Calculated properties

At the r²SCAN level, GeMg4O5 (space group I4/mmm, tetragonal) (at p = 20 GPa) (remark: doubtful) shows a n at 589 nm of 1.930 and an optical constant k at λ = 589 nm of 0.556. At the PBEsol level, γ′-Co4N (at p = 16 GPa) shows a n at 589 nm of 2.417 and a n at 193 nm of 1.447. According to r2SCAN+D3(BJ), HfS5 (space group Cmcm, orthorhombic) (same cell size and shape as TiS5) has a n at 589 nm of 2.797, a n at 193 nm of 2.454 and an optical constant k at λ = 193 nm of 1.878. Measurements on HgTe (F-43m) at ambient pressure find a refractive index of 3.7. According to PBEsol, HgTe (space group P63/mmc, hexagonal) (at p = 4 GPa) has a n at 589 nm of 4.323, a n at 193 nm of 1.331 and an optical constant k at λ = 193 nm of 1.661. According to LAK, PtSbS (space group P213, cubic) (at p = 6 GPa) (remark: doubtful) has a n at 589 nm of 2.938, an optical constant k at λ = 589 nm of 1.394 and a n at 193 nm of 2.058. According to PBEsol, Ga2Co4WMg (space group P4/mmm, tetragonal) (remark: doubtful: two programs disagree under PBEsol) has a n at 589 nm of 3.553 and an optical constant k at λ = 589 nm of 2.536. At the PBEsol level, TiNi austenite (remark: doubtful: two programs disagree under PBEsol) shows a n at 589 nm of 3.006 and an optical constant k at λ = 193 nm of 1.678. At the PBEsol level, Zn2N (space group P42/mnm) (remark: doubtful: two programs disagree under PBEsol) shows a n at 589 nm of 2.112, an optical constant k at λ = 589 nm of 1.223 and an optical constant k at λ = 193 nm of 1.863. Measurements on GeTe (R3m) at ambient pressure find a refractive index of 6. At the LAK level, gamma-GeTe (space group Pnma) (at 2 GPa) (remark: doubtful) shows a n at 589 nm of 3.138. At the r²SCAN level, Ta3W2Mo3 (space group Pmmm) (+2% biaxial strain in the (001) plane) (remark: doubtful: two programs disagree under PBEsol) shows a n at 589 nm of 3.307, an optical constant k at λ = 589 nm of 3.182 and an optical constant k at λ = 193 nm of 3.207. According to SCAN, HgPb4SeTe4 (space group I4/mmm, tetragonal) (remark: doubtful) has a n at 589 nm of 4.776. According to r²SCAN, TaRh (space group Pm-3m) has a n at 589 nm of 1.383. At the r²SCAN level, W5Mo7 (space group P2/m) (-1% biaxial strain in the (001) plane) (remark: doubtful) shows a n at 589 nm of 3.805. At the PBEsol level, Ag2SrF8 (space group I422, tetragonal) shows a n at 589 nm of 1.926, an optical constant k at λ = 589 nm of 0.062, a n at 193 nm of 1.161, an optical constant k at λ = 193 nm of 0.015 and a strong-absorption edge at α = 10 × 10⁴ cm⁻¹ of 3.199 eV. According to r²SCAN, AgKCl3 (space group C2/c, monoclinic) has a n at 589 nm of 1.367, an optical constant k at λ = 589 nm of 0.657, a n at 193 nm of 1.882 and an optical constant k at λ = 193 nm of 0.222. According to PBEsol, GaZnAu6 (space group Pmmm, orthorhombic) has a n at 589 nm of 1.053 and an optical constant k at λ = 193 nm of 1.745.